Computed values

formula & space group & system & method & result & lab value \\
\hline
HOF & P212121 & - & r²SCAN+rVV10 & crystal density 2.23 g/cc; formation energy ΔE$_{cp}$ relative to the most competing phases 665 meV/atom; cohesive energy 2.50 eV/atom & - \\
PdKSb & Cmcm & - & r2SCAN meta-GGA & crystal density 5.60 g/cc; density of states at the Fermi level 0.02 per eV per atom & - \\
Al$_2$Ga & R$\bar{3}$m & - & r2SCAN meta-GGA & crystal density 4.13 g/cc; formation energy ΔE$_{cp}$ relative to the most competing phases 32 meV/atom; density of states at the Fermi level 0.40 per eV per atom & - \\
ZnCa$_2$Si$_3$N$_6$ & P1 & - & DFT (PBE) & crystal density 3.66 g/cc; formation energy ΔE$_{cp}$ relative to the most competing phases 8 meV/atom; cohesive energy 5.24 eV/atom & - \\
PaLaN$_2$Se & Cm & - & r²SCAN+rVV10 & crystal density 8.16 g/cc; formation energy ΔE$_{cp}$ relative to the most competing phases 36 meV/atom; cohesive energy 6.75 eV/atom & - \\
AlBS4 & C2/m & - & r2SCAN meta-GGA & crystal density 2.75 g/cc; formation energy ΔE$_{cp}$ relative to the most competing phases 113 meV/atom; cohesive energy 4.23 eV/atom & - \\
YTeI & Pmmn & - & r²SCAN+rVV10 & crystal density 5.00 g/cc; formation energy ΔE$_{cp}$ relative to the most competing phases 4 meV/atom; cohesive energy 4.42 eV/atom & - \\
K$_3$GeClF$_6$ & P6$_3$mc & - & r2SCAN meta-GGA & crystal density 2.94 g/cc; formation energy ΔE$_{cp}$ relative to the most competing phases 40 meV/atom; cohesive energy 4.00 eV/atom & - \\
Au$_5$Ba & P6/mmm & - & r²SCAN+rVV10 & crystal density 14.26 g/cc; formation energy ΔE$_{cp}$ relative to the most competing phases -39 meV/atom; cohesive energy 4.01 eV/atom; density of states at the Fermi level 0.48 per eV per atom & - \\
Ba2PdTl & Amm2 & - & r2SCAN meta-GGA & crystal density 6.62 g/cc; formation energy ΔE$_{cp}$ relative to the most competing phases 78 meV/atom; cohesive energy 3.05 eV/atom; density of states at the Fermi level 0.86 per eV per atom & - \\
Y3Pd2Pt4In3 & I4/mmm & - & r2SCAN meta-GGA & crystal density 11.50 g/cc; formation energy ΔE$_{cp}$ relative to the most competing phases 63 meV/atom; cohesive energy 5.16 eV/atom; density of states at the Fermi level 0.47 per eV per atom & - \\
BaPdAg3 & I4mm & - & r2SCAN meta-GGA & crystal density 8.07 g/cc; formation energy ΔE$_{cp}$ relative to the most competing phases 68 meV/atom; cohesive energy 3.18 eV/atom; density of states at the Fermi level 0.36 per eV per atom & - \\
AcBr$_2$F & P6$_3$/mmc & - & r²SCAN+rVV10 & crystal density 5.86 g/cc & - \\
NbSeF$_3$ & R3m & - & r²SCAN+D4 & crystal density 3.25 g/cc & - \\
SnAl$_2$CdSb$_4$ & I$\bar{4}$2m & - & r²SCAN+rVV10 & crystal density 5.07 g/cc; formation energy ΔE$_{cp}$ relative to the most competing phases 9 meV/atom; cohesive energy 3.07 eV/atom & - \\
GaScCl$_4$ & P2/c & - & r²SCAN+D4 & crystal density 2.64 g/cc; formation energy ΔE$_{cp}$ relative to the most competing phases 80 meV/atom & - \\
tetragonal germanium arsenide & - & - & r²SCAN+rVV10 & crystal density 6.09 g/cc; formation energy ΔE$_{cp}$ relative to the most competing phases 118 meV/atom; cohesive energy 3.50 eV/atom; density of states at the Fermi level 0.23 per eV per atom & density 6.1 g/cm³ (tetragonal high-pressure phase (distorted NaCl), quenched, X-ray density) \\
indium arsenate & Cmcm & spin polarisation off & r2SCAN meta-GGA & crystal density 5.36 g/cc; cohesive energy 4.37 eV/atom & - \\
SnRb$_2$S$_2$ & Pm & - & r²SCAN+rVV10 & crystal density 3.41 g/cc; formation energy ΔE$_{cp}$ relative to the most competing phases 179 meV/atom; cohesive energy 3.22 eV/atom & - \\
PbKF$_3$ & R3c & - & r2SCAN meta-GGA & crystal density 5.24 g/cc; formation energy ΔE$_{cp}$ relative to the most competing phases 7 meV/atom; cohesive energy 3.96 eV/atom & - \\
Co2NiBeSi4 & R-3m & - & r2SCAN meta-GGA & crystal density 5.32 g/cc; formation energy ΔE$_{cp}$ relative to the most competing phases 35 meV/atom; cohesive energy 4.98 eV/atom; density of states at the Fermi level 0.30 per eV per atom & - \\
MgSiS$_4$ & C2/m & - & r2SCAN meta-GGA & crystal density 2.38 g/cc; formation energy ΔE$_{cp}$ relative to the most competing phases 92 meV/atom; cohesive energy 3.90 eV/atom & - \\
SnAuLi & P6$_3$/mmc & - & r2SCAN meta-GGA & crystal density 9.23 g/cc; formation energy ΔE$_{cp}$ relative to the most competing phases -7 meV/atom; density of states at the Fermi level 0.26 per eV per atom & - \\
SnTlBrF$_2$ & Amm2 & - & rev-vdW-DF2 & crystal density 5.34 g/cc & - \\